[r2SCAN meta-GGA] SnPbNa2Cl6 (R3): low-frequency dielectric constant = 17.1
[mTASK] Al2Ga2TeSe2S (Pm): hole effective mass mh* harmonically averaged over directions = 0.543 m_e